Calculated properties

[DFT (PBEsol)] MgSn3 [I4/mmm]: resistivity ρ at 300 K = 18.8 μΩ-cm